Calculations on Y₅V₂O₁₂ (P-1) with r²SCAN+U yield a calculated band gap once filled with Li of 1.33 eV.